Within r2SCAN+rVV10, Rb$_2$Ga$_2$As$_2$O (C2/m, No. 12) is found to have an electron effective mass for density of states calculations of 0.78 m0, a N$_c$ at 300 K of 1.7e+19 per cm³, a gap to the next-higher conduction band of 1.25 eV, an effective hole mass of 0.70 m0, a density of states effective mass of holes of 2.7 m0 and a N$_v$ at 300 K of 1.1e+20 per cm³. Cs$_2$Pb$_3$HgBr$_8$ (R3m, No. 160) was studied in r2SCAN+rVV10, where its Cs 5p orbital occupancy per atom equals 6.0, its band center ε_5p − E$_{VBM}$ of occupied Cs states equals -7.75 eV, its Pb 6s orbital occupancy per atom equals 2.0, its band center ε_6s − E$_{VBM}$ of occupied Pb states equals -6.72 eV, its Pb 6p orbital occupancy per atom equals 1.4 and its Hg 5d orbital occupancy per atom equals 10.